Within PET-OMAD-S (machine-learned potential), Al2 In1 N4 Sc1 (I-4) is found to have an energy of formation of -1.14 eV per atom.
Within DFT (PBEsol), IrCuAl (P3m1) is found to have a volume of 13.4 Å³ per atom.
Within PET-OMat-S+D3(BJ) (machine-learned potential), Ge1 N2 Zn1 (P2_1/c) is found to have an energy of formation of -0.25 eV per atom.
Fe3 Mn1 (P4/mmm) (ε_biax = +2% in the (100) plane) was studied in optB88-vdW, where its density of states within about 0.2 eV of the Fermi level equals 1.026 states/eV per atom, its mean Fermi velocity equals 2.552 10⁵ m/s, its spin polarisation near the Fermi level equals 38.91 % and its largest spin moment on one atom equals 2.268 μB.